DFT results

Compound	Symmetry	Case	Theory	Remark	Electron affinity [eV]	experimental value
Cr4O4Br3Cl	-	sheet	HSEsol	doubtful	3.98	-
Sb2Ge3O9	-	Ge-site Si in a sheet, substitution level 1/6	r2SCAN meta-GGA	-	1.97	-
YCl3	C2/m	sheet, thickness 1 layer	vdW-DF-cx	-	3.41	-
AgCu2Al3O6	C2/m	(100) surface, 12.9 Å film	PBE+D3	-	5.01	-
CaF2	-	(010) film, t ≈ 7 Å, outermost F atoms replaced with Br	DFT (PBE)	-	2.84	-
B6N3As2P	P31m	(10-10) surface, 13.4 Å thick layer	HSE06 hybrid DFT	-	3.57	-
SrSbBr	Fdd2	(100) surface, 6.2 Å film	PBE0@PBE	doubtful: the cells may differ in a second way, such as a distortion that only some of them made, so their differences needn't come from the stated change	3.44	-
PbSnBr6	R3	sheet, thickness 1 layer	HSEsol	doubtful	5.06	-
GaAlAsSb	P3m1	(11-20) surface, 8.4 Å thick layer	rSCAN	-	3.92	-
SrCaTi2O6	I-42m	(100) surface, 8.1 Å film	HSE06 hybrid DFT	-	3.12	-
Ga2SeS	-	neutral S antisite on the Se site in a sheet, 48-atom supercell	DFT (PBE)	-	3.73	-
PtSSe	P21/m	sheet, thickness 1 layer	PBE+rVV10L	-	4.44	-
wurtzite GaAs	P63mc	(10-10) surface, 3.5 Å thick layer	HSE06@PBE	-	3.20	GaAs (F-43m): electron affinity 4.07 eV (300 K)
molybdomenite (PbSeO3)	-	sheet, 2 layers thick	HSE06@PBE	-	2.46	-
Cd2ZnS3	C2	(100) surface, 12.0 Å film	DFT (PBEsol)	-	4.34	-
MoS2	-	sheet, under +1.5% of biaxial strain in its plane	HSE06@PBE	-	3.90	-
Al2AsSb	P-4m2	(100) surface, 14.8 Å film	HSEsol	-	4.23	-
AlN	-	(11-20) surface, 6.3 Å thick layer	SCAN	-	2.85	AlN (wurtzite, P63mc): electron affinity 1.9 eV (298 K)
Li2HfO3	C2/m	(100) surface, 14.0 Å thick layer	DFT-LDA	-	2.12	-
HfSiO4	Pmn21	(100) surface, 8.9 Å film	DFT (PBEsol)	-	2.53	-
Nb2AsP	Imm2	(010) surface, 3.4 Å thick layer	RPBE	-	4.67	-
CuPt-ordered InGaSb2	R3m	(11-20) surface, 11.2 Å thick layer	DFT-LDA	-	4.19	-
Al5P3As2	-	(100) film, about 8 Å thick ({110} on the underlying cubic axes), with Sb for the outermost As	DFT (PBEsol)	-	4.27	-
Mo3S4Se2	-	S-site Te (site 4 of 4) in a sheet, substitution level 1/12	DFT (PBE)	doubtful	3.89	-
Li4SiGeO6	Cm	(010) surface, 14.2 Å thick layer	HSE06@PBE	-	1.39	-
rutile GeO2	P42/mnm	(100) surface, 11.1 Å thick layer	HSE06@PBE	-	6.07	-
PtPdSe4	P21/c	(001) surface, 8.9 Å thick layer	DFT (PBE)	-	4.44	-
orthorhombic tridymite (SiO2)	C2221	(110) surface, 13.1 Å thick layer	DFT (PBE)	-	4.96	SiO2 (phase not stated): electron affinity 0.9 eV
Ga3Al2P5	R3m	(11-20) surface, 5.8 Å thick layer	r2SCAN meta-GGA	-	5.08	-
WMoO6	Pmn21	sheet, thickness 1 layer	DFT-LDA	doubtful	7.69	-
Ga3AlN2P2	Cm	(010) surface, 3.5 Å thick layer	DFT (PBEsol)	-	3.36	-
Si3CGe2	P3m1	(11-20) surface, 3.6 Å thick layer	DFT (PBE)	-	4.19	-